{"formula": "Ba2CaFeO6", "sg": "Fm-3m", "xc": "r2SCAN+U", "remark": "metallic, and in good metals electrons carry most of the heat", "B/G": 1.91, "P-wave velocity V_P [km s⁻¹]": 6.02, "transverse wave speed c_T [km s⁻¹]": 3.34, "average sound velocity [km s⁻¹]": 3.72, "θ_D [K]": 460, "minimum lattice contribution to the thermal conductivity [W m⁻¹ K⁻¹]": 1.2}
{"formula": "tetragonal GdNpO4", "sg": "P4/mmm, No. 123", "xc": "r2SCAN meta-GGA", "B/G": 2.56, "P-wave velocity V_P [km s⁻¹]": 5.60, "transverse wave speed c_T [km s⁻¹]": 2.84, "average sound velocity [km s⁻¹]": 3.18, "θ_D [K]": 404, "minimum lattice contribution to the thermal conductivity [W m⁻¹ K⁻¹]": 1.1}
{"formula": "Ca6Ir7Al16", "sg": "Fm-3m", "xc": "r2SCAN meta-GGA", "remark": "metallic, and in good metals electrons carry most of the heat", "B/G": 1.62, "P-wave velocity V_P [km s⁻¹]": 5.82, "transverse wave speed c_T [km s⁻¹]": 3.39, "average sound velocity [km s⁻¹]": 3.76, "θ_D [K]": 433, "minimum lattice contribution to the thermal conductivity [W m⁻¹ K⁻¹]": 1.0}
{"formula": "hexagonal SrGaSbO", "sg": "P63mc, No. 186", "xc": "r2SCAN meta-GGA", "B/G": 1.67, "P-wave velocity V_P [km s⁻¹]": 4.27, "transverse wave speed c_T [km s⁻¹]": 2.47, "average sound velocity [km s⁻¹]": 2.74, "θ_D [K]": 284, "minimum lattice contribution to the thermal conductivity [W m⁻¹ K⁻¹]": 0.62}